Relaxed structures from a DFT study of Nb on Si's site at the perfect screw dislocation in SiC (F-43m)

They can include metastable forms and reference structures, such as a clean host or a free molecule. Learned potentials proposed many of the starting structures, and made any amorphous part.

The defect in the dipole's cell (C288NbSi287, charge +1), relaxed in r2SCAN:
576
Lattice="16.3671 -15.1168 1.5399 15.8743 15.1168 -1.5401 0 0 12.3218" pbc="T T T"
Si 23.151 7.88 -0.74
C 10.641 7.189 -0.573
C 21.36 7.277 -0.587
Si 10.643 5.303 -0.522
Si 12.424 7.825 -0.468
Si 19.551 10.426 -0.457
C 14.236 4.706 -0.385
C 19.583 4.759 -0.44
Si 16.01 5.356 -0.379
C 16.001 7.243 -0.412
Si 17.779 7.891 -0.439
C 12.421 9.712 -0.44
C 17.771 9.779 -0.397
Si 14.196 10.361 -0.367
Si 14.263 2.82 -0.275
C 14.175 12.249 -0.254
Si 15.94 12.908 -0.22
C 10.924 -0.391 0.049
Si 31.345 0.305 0.025
C 15.881 14.795 -0.022
Si 4.423 0.369 0.071
C 19.773 -2.811 0.306
Si 10.878 -2.278 0.298
C 4.373 2.249 0.301
Si 21.547 -2.171 0.365
Si 27.706 2.829 0.365
C 9.129 -2.987 0.527
C 25.884 2.286 0.53
Si 6.148 2.868 0.505
Si 9.095 -4.813 0.606
C 6.143 4.755 0.583
C 23.401 -5.344 0.66
Si 24.056 5.37 0.72
C 24.063 7.247 0.75
C 7.284 -5.357 0.847
Si 7.938 5.338 0.814
C 7.943 7.229 0.767
Si 25.185 -4.741 0.891
C 22.26 4.788 0.924
Si 9.736 7.829 0.919
C 25.164 -2.783 0.956
Si 22.248 2.93 0.994
Si 20.462 7.91 0.99
C 20.46 9.8 1.038
Si 5.423 -2.135 1.148
C 8.271 -0.46 1.123
C 9.805 2.144 1.074
C 11.553 4.683 1.063
Si 13.332 5.324 1.13
Si 18.684 5.384 1.109
C 13.323 7.211 1.09
C 18.68 7.27 1.084
Si 15.101 7.858 1.128
Si 11.521 10.339 1.083
C 3.65 -2.799 1.204
Si 26.964 -2.262 1.2
C 20.493 2.252 1.209
Si 11.576 2.794 1.175
C 16.91 4.736 1.17
C 15.091 9.746 1.165
Si 16.867 10.396 1.169
C 15.166 2.193 1.302
Si 16.93 2.85 1.277
C 16.838 12.283 1.285
Si 20.491 0.366 1.45
C 26.906 -0.376 1.549
C 18.76 -0.292 1.531
Si 9.948 0.267 1.463
Si 15.226 0.307 1.507
C 13.475 -0.35 1.555
C 5.317 -0.255 1.58
Si 1.755 0.339 1.554
Si 28.694 0.297 1.576
Si 13.52 -2.234 1.747
C 15.408 -12.924 1.76
Si 17.179 -12.266 1.778
C 17.087 -2.832 1.766
Si 18.851 -2.176 1.78
C 28.609 2.175 1.835
Si 3.476 2.875 1.844
C 17.155 -10.38 1.883
Si 13.586 -9.778 1.926
Si 18.932 -9.734 1.943
Si 15.35 -7.252 1.923
C 15.339 -5.367 1.884
Si 17.113 -4.719 1.881
C 11.756 -2.885 1.854
C 11.801 -10.41 1.997
C 13.571 -7.896 1.961
C 18.927 -7.846 1.967
C 20.708 -5.317 2.013
Si 11.766 -4.768 1.961
C 22.511 -2.793 2.043
Si 8.181 -2.246 2.013
Si 9.985 -7.275 2.13
Si 20.71 -7.209 2.063
C 9.986 -5.4 2.127
Si 22.499 -4.7 2.141
Si 6.998 0.445 2.108
C 7.053 2.309 2.098
Si 24.971 2.872 2.157
C 24.969 4.741 2.203
Si 23.153 7.891 2.345
Si 6.377 -4.69 2.45
C 8.859 4.697 2.426
C 26.105 -5.4 2.452
C 6.385 -2.791 2.543
Si 23.127 0.46 2.526
C 23.173 2.311 2.485
Si 8.86 2.804 2.494
Si 21.36 5.4 2.506
C 10.637 7.206 2.505
C 21.363 7.281 2.497
Si 24.303 -2.245 2.564
C 19.583 4.762 2.642
Si 10.645 5.314 2.557
Si 12.421 7.833 2.611
Si 17.778 7.888 2.641
C 12.414 9.722 2.638
Si 19.549 10.421 2.623
C 27.881 -2.887 2.728
Si 19.591 2.88 2.747
C 14.233 4.701 2.695
Si 16.008 5.353 2.701
C 16 7.24 2.668
C 17.77 9.775 2.683
Si 14.192 10.366 2.713
Si 2.73 -2.175 2.81
Si 29.648 -2.236 2.842
C 12.482 2.159 2.779
C 17.83 2.226 2.837
Si 14.255 2.813 2.806
C 14.167 12.255 2.827
Si 15.935 12.911 2.863
C 21.453 -0.253 3.008
Si 12.535 0.279 3.044
Si 17.872 0.34 3.036
C 10.732 -0.375 3.134
C 2.631 -0.293 3.061
C 16.128 -0.321 3.074
C 29.612 -0.348 3.053
Si 31.362 0.311 3.092
Si 4.367 0.36 3.144
C 15.874 14.797 3.066
Si 26.073 0.294 3.175
C 18.076 -12.891 3.296
Si 14.514 -12.291 3.338
C 14.422 -2.864 3.303
Si 16.183 -2.206 3.27
C 14.482 -10.405 3.441
Si 16.26 -9.757 3.434
C 18.019 -5.336 3.447
Si 14.442 -4.747 3.416
C 19.775 -2.798 3.385
Si 10.835 -2.249 3.378
Si 21.546 -2.142 3.442
C 4.371 2.25 3.382
Si 27.7 2.811 3.441
C 19.828 -10.358 3.49
C 16.248 -7.871 3.464
Si 12.674 -7.275 3.52
Si 18.028 -7.225 3.491
C 12.668 -5.395 3.487
Si 19.798 -4.693 3.508
C 24.403 -0.455 3.474
Si 10.893 -9.784 3.59
Si 21.609 -9.728 3.628
C 10.891 -7.91 3.626
C 21.608 -7.846 3.635
C 9.046 -2.816 3.603
C 25.922 2.166 3.551
Si 6.136 2.922 3.596
C 23.407 -5.364 3.741
Si 9.065 -4.736 3.685
C 6.138 4.782 3.67
Si 23.4 -7.251 3.793
Si 24.052 5.368 3.801
C 7.944 7.229 3.85
C 24.059 7.247 3.833
C 7.279 -5.338 3.93
Si 7.941 5.342 3.896
Si 25.216 -4.819 3.975
C 25.25 -2.987 4.045
C 22.263 4.762 4.011
Si 9.737 7.824 4.018
Si 22.256 2.879 4.089
C 11.546 4.673 4.142
Si 20.458 7.909 4.072
C 20.453 9.793 4.121
Si 5.424 -2.156 4.227
C 9.785 2.117 4.176
Si 13.329 5.319 4.209
Si 18.682 5.383 4.191
C 13.321 7.208 4.167
C 18.678 7.268 4.165
Si 15.101 7.857 4.207
C 15.092 9.745 4.243
Si 11.519 10.333 4.174
Si 16.868 10.397 4.248
C 3.65 -2.809 4.283
Si 27 -2.279 4.285
C 20.491 2.25 4.289
Si 11.566 2.779 4.262
C 16.908 4.735 4.25
C 15.164 2.193 4.38
Si 16.928 2.85 4.356
C 16.841 12.285 4.363
Si 20.536 0.37 4.516
C 13.472 -0.354 4.603
C 27.05 -0.387 4.562
C 5.259 -0.29 4.637
C 18.779 -0.286 4.602
Si 1.755 0.34 4.647
Si 15.221 0.306 4.569
Si 28.747 0.284 4.644
Si 6.979 0.417 4.624
Si 9.902 0.242 4.721
C 15.415 -12.92 4.838
C 17.088 -2.83 4.848
Si 13.515 -2.238 4.815
Si 17.182 -12.265 4.858
C 11.751 -2.892 4.911
Si 18.852 -2.171 4.86
C 28.621 2.167 4.908
Si 3.475 2.875 4.928
C 17.157 -10.38 4.964
Si 13.582 -9.782 5.009
Si 18.933 -9.735 5.023
C 13.57 -7.898 5.043
C 18.925 -7.85 5.048
Si 15.35 -7.252 5.005
C 15.339 -5.367 4.966
Si 11.763 -4.773 5.03
Si 17.114 -4.718 4.962
C 11.8 -10.423 5.08
Si 20.707 -7.218 5.141
C 20.701 -5.33 5.09
C 22.489 -2.825 5.099
C 24.383 -0.471 5.145
Si 9.981 -7.277 5.195
C 9.982 -5.402 5.177
Si 22.488 -4.717 5.211
C 7.042 2.239 5.156
Si 24.955 2.813 5.211
Si 8.175 -2.298 5.271
C 24.967 4.703 5.265
Si 23.151 7.88 5.427
Si 6.366 -4.704 5.54
Si 24.294 -2.308 5.465
C 8.849 4.687 5.506
C 26.105 -5.412 5.565
C 6.367 -2.818 5.647
C 8.264 -0.469 5.61
C 23.158 2.248 5.59
Si 8.839 2.795 5.572
Si 10.642 5.3 5.638
Si 21.356 5.401 5.578
C 10.641 7.184 5.586
C 21.359 7.278 5.575
C 19.581 4.76 5.722
C 16 7.243 5.749
Si 12.423 7.822 5.69
Si 17.779 7.891 5.722
C 12.421 9.706 5.715
Si 19.551 10.426 5.704
C 27.876 -2.898 5.828
Si 19.59 2.876 5.826
C 14.236 4.706 5.776
Si 16.01 5.356 5.782
C 17.77 9.779 5.764
Si 14.194 10.36 5.793
Si 2.735 -2.17 5.89
Si 29.64 -2.242 5.934
C 12.499 2.163 5.86
C 17.827 2.224 5.917
Si 14.263 2.82 5.886
C 14.174 12.247 5.906
Si 15.938 12.907 5.941
Si 26.021 0.245 6.039
C 2.661 -0.287 6.148
C 21.37 -0.296 6.101
Si 12.618 0.279 6.122
Si 17.866 0.338 6.105
Si 23.084 0.424 6.109
C 15.879 14.793 6.142
C 10.924 -0.391 6.21
C 29.599 -0.356 6.155
C 16.113 -0.321 6.151
Si 31.348 0.306 6.187
Si 4.423 0.368 6.234
Si 16.175 -2.206 6.348
C 18.075 -12.891 6.379
Si 14.514 -12.292 6.416
C 14.411 -2.861 6.383
C 14.483 -10.408 6.521
Si 16.259 -9.759 6.513
C 16.247 -7.874 6.544
C 18.015 -5.343 6.528
Si 14.435 -4.747 6.496
C 19.767 -2.814 6.464
Si 10.878 -2.279 6.459
Si 21.536 -2.165 6.514
C 4.372 2.248 6.463
Si 27.685 2.785 6.504
C 19.828 -10.357 6.573
Si 12.667 -7.277 6.6
Si 18.025 -7.229 6.571
C 12.658 -5.392 6.568
Si 19.793 -4.702 6.587
C 25.9 2.117 6.603
Si 10.886 -9.795 6.664
Si 21.607 -9.723 6.719
C 10.88 -7.908 6.706
C 21.607 -7.841 6.72
C 9.128 -2.987 6.689
Si 6.147 2.866 6.667
C 6.142 4.752 6.744
C 23.4 -5.353 6.82
Si 9.094 -4.813 6.769
Si 23.401 -7.246 6.874
Si 24.061 5.35 6.873
C 7.941 7.222 6.928
C 24.064 7.235 6.912
C 7.283 -5.356 7.011
Si 7.937 5.334 6.974
Si 25.186 -4.759 7.055
C 25.17 -2.837 7.119
C 22.259 4.787 7.086
Si 9.736 7.817 7.081
C 9.805 2.144 7.235
Si 22.253 2.929 7.155
C 11.552 4.682 7.224
C 18.679 7.27 7.245
Si 20.461 7.91 7.151
C 20.46 9.8 7.199
Si 11.52 10.321 7.238
Si 5.422 -2.135 7.31
C 8.271 -0.46 7.285
Si 11.576 2.794 7.337
C 16.909 4.735 7.332
Si 13.331 5.323 7.29
Si 18.683 5.384 7.271
C 13.322 7.21 7.251
Si 15.1 7.857 7.289
C 15.09 9.745 7.326
Si 16.866 10.395 7.33
C 3.65 -2.799 7.366
Si 26.959 -2.267 7.357
C 20.493 2.248 7.369
Si 16.929 2.849 7.439
C 16.837 12.282 7.446
C 15.165 2.193 7.464
C 26.863 -0.385 7.603
Si 9.948 0.266 7.624
Si 20.476 0.356 7.598
C 13.475 -0.351 7.717
C 5.317 -0.256 7.742
C 18.747 -0.296 7.688
Si 1.753 0.338 7.717
Si 15.226 0.307 7.669
Si 28.66 0.277 7.708
C 15.409 -12.924 7.921
Si 17.177 -12.267 7.94
C 17.082 -2.836 7.925
Si 13.52 -2.236 7.909
Si 18.844 -2.18 7.938
C 17.154 -10.381 8.045
C 15.335 -5.372 8.045
Si 17.109 -4.723 8.041
C 11.756 -2.888 8.015
C 28.596 2.158 7.988
Si 3.474 2.873 8.006
Si 13.575 -9.792 8.085
Si 18.93 -9.736 8.104
C 13.566 -7.906 8.121
C 18.924 -7.85 8.128
Si 15.346 -7.258 8.083
Si 11.765 -4.771 8.123
C 11.791 -10.441 8.155
Si 20.706 -7.215 8.223
C 20.701 -5.325 8.172
C 22.495 -2.809 8.192
Si 8.181 -2.246 8.175
Si 9.984 -7.282 8.292
C 9.986 -5.405 8.288
Si 22.49 -4.711 8.296
Si 6.998 0.445 8.27
C 7.052 2.308 8.259
Si 24.972 2.798 8.29
C 24.98 4.69 8.344
Si 23.154 7.887 8.501
C 26.105 -5.421 8.614
Si 6.376 -4.69 8.612
Si 23.094 0.443 8.576
C 8.858 4.695 8.588
C 6.385 -2.79 8.706
Si 24.287 -2.283 8.68
C 23.171 2.304 8.653
Si 8.859 2.803 8.655
Si 10.645 5.311 8.72
Si 21.359 5.4 8.664
C 10.636 7.202 8.67
C 21.362 7.281 8.658
C 19.583 4.761 8.803
C 15.999 7.24 8.829
Si 12.421 7.829 8.773
Si 17.778 7.888 8.802
C 12.413 9.716 8.8
C 17.769 9.775 8.844
Si 19.549 10.421 8.784
C 27.879 -2.916 8.876
C 12.482 2.159 8.94
Si 19.594 2.877 8.906
C 14.232 4.701 8.857
Si 16.008 5.353 8.862
Si 14.19 10.363 8.874
Si 2.729 -2.176 8.972
Si 29.639 -2.248 9
C 17.832 2.225 8.999
Si 14.255 2.813 8.967
C 14.163 12.253 8.988
Si 15.932 12.909 9.023
C 29.588 -0.357 9.202
C 2.629 -0.294 9.223
C 16.13 -0.322 9.238
C 21.435 -0.263 9.162
Si 26.052 0.229 9.248
Si 12.535 0.278 9.206
Si 17.874 0.339 9.198
Si 31.346 0.305 9.25
C 15.864 14.795 9.225
C 10.733 -0.375 9.295
Si 4.365 0.359 9.306
Si 16.183 -2.208 9.431
C 18.073 -12.893 9.458
Si 14.5 -12.301 9.494
C 14.421 -2.866 9.464
C 19.767 -2.805 9.543
Si 10.835 -2.25 9.539
C 24.369 -0.503 9.493
C 4.37 2.249 9.544
C 14.475 -10.414 9.601
Si 16.254 -9.763 9.593
C 16.244 -7.876 9.624
C 12.666 -5.4 9.648
C 18.014 -5.341 9.608
Si 14.44 -4.751 9.577
Si 21.534 -2.148 9.589
Si 27.692 2.791 9.594
C 19.826 -10.361 9.652
Si 10.893 -9.806 9.741
Si 12.67 -7.284 9.679
Si 18.023 -7.23 9.651
Si 19.792 -4.699 9.667
C 25.919 2.111 9.726
Si 21.606 -9.732 9.789
C 10.889 -7.925 9.786
C 21.604 -7.851 9.796
Si 9.065 -4.738 9.845
C 9.046 -2.817 9.764
Si 6.136 2.922 9.757
C 6.138 4.782 9.832
C 23.398 -5.375 9.9
Si 24.054 5.356 9.942
Si 23.396 -7.258 9.952
C 7.943 7.23 10.011
C 24.062 7.238 9.985
C 7.279 -5.34 10.09
Si 25.208 -4.839 10.129
Si 7.941 5.342 10.057
C 25.235 -3.011 10.185
Si 22.262 2.879 10.233
C 22.264 4.761 10.169
Si 9.736 7.824 10.181
Si 20.458 7.908 10.232
C 9.785 2.117 10.337
C 11.546 4.673 10.305
C 13.321 7.208 10.33
C 18.678 7.268 10.326
C 20.453 9.792 10.281
Si 11.519 10.326 10.338
C 3.649 -2.81 10.444
Si 26.993 -2.339 10.42
Si 5.423 -2.156 10.387
C 20.497 2.249 10.45
Si 11.566 2.779 10.424
C 16.909 4.735 10.412
Si 13.329 5.319 10.371
Si 18.682 5.383 10.351
Si 15.101 7.857 10.369
C 15.091 9.745 10.405
Si 16.868 10.397 10.409
C 15.165 2.192 10.541
Si 16.929 2.849 10.517
C 16.841 12.285 10.523
C 27.041 -0.474 10.643
Si 15.223 0.306 10.732
Si 20.545 0.37 10.67
C 13.474 -0.354 10.765
C 5.259 -0.29 10.798
C 18.789 -0.288 10.771
Si 1.75 0.338 10.807
Si 28.733 0.265 10.798
Si 6.98 0.418 10.786
Si 9.902 0.242 10.882
C 15.402 -12.926 10.999
Si 17.174 -12.269 11.019
C 17.089 -2.831 11.01
Si 13.516 -2.239 10.977
Si 18.855 -2.174 11.021
C 17.151 -10.384 11.124
C 15.338 -5.369 11.128
Si 17.113 -4.72 11.124
C 11.752 -2.893 11.072
C 24.277 -0.523 11.095
C 28.598 2.152 11.078
Si 3.474 2.874 11.089
C 11.794 -10.438 11.241
Si 13.577 -9.79 11.168
Si 18.929 -9.739 11.184
C 13.567 -7.904 11.205
C 18.921 -7.854 11.208
Si 15.347 -7.256 11.165
Si 11.763 -4.774 11.19
Si 20.703 -7.223 11.301
C 9.983 -5.405 11.336
C 20.693 -5.338 11.251
C 22.467 -2.846 11.258
C 7.042 2.24 11.317
Si 9.983 -7.281 11.351
Si 22.478 -4.73 11.37
Si 8.175 -2.298 11.431
Si 24.939 2.855 11.381
C 24.969 4.726 11.421
Si 24.264 -2.326 11.583
C 26.102 -5.409 11.727
Si 6.366 -4.705 11.699
C 23.158 2.26 11.749
Si 8.839 2.796 11.734
C 8.85 4.689 11.667
Si 21.358 5.4 11.736
C 6.367 -2.819 11.807
C 8.264 -0.469 11.771
C 27.871 -2.905 11.99
C 12.5 2.163 12.021
Si 19.592 2.876 11.985
Si 2.735 -2.17 12.05
Si 29.638 -2.248 12.095
C 17.83 2.225 12.078
Nb 25.916 0.301 12.214
Si 23.106 0.423 12.185
C 29.585 -0.357 12.318
C 2.66 -0.286 12.306
C 16.118 -0.32 12.313
C 21.397 -0.294 12.287
Si 12.618 0.279 12.283
Si 17.873 0.339 12.27
C 18.072 -12.892 12.539
C 14.413 -2.86 12.544
Si 16.178 -2.205 12.51
Si 14.507 -12.299 12.58
C 14.478 -10.413 12.683
C 19.827 -10.357 12.733
Si 16.257 -9.762 12.674
C 16.246 -7.875 12.705
Si 18.025 -7.23 12.732
C 12.66 -5.39 12.728
C 18.016 -5.342 12.69
Si 14.437 -4.746 12.657
Si 19.795 -4.702 12.748
Si 10.893 -9.786 12.821
Si 12.669 -7.274 12.76
Si 21.608 -9.721 12.88
C 10.882 -7.903 12.866
C 21.609 -7.838 12.881
Si 23.403 -7.242 13.036
